DFT results

Formula & Symmetry & Functional & Result \\
\hline
Cs2O3(ClO4) & Amm2, no. 38 & DFT-r2SCAN & E_f -0.71 eV per atom \\
UNi4P2 & P4_2/mnm, no. 136 & DFT-r2SCAN & density ρ 9.87 g/cm3; E_hull (compound itself excluded from the hull) -34 meV/atom; E_coh 5.14 eV per atom; N(EF) 0.73 per eV per atom \\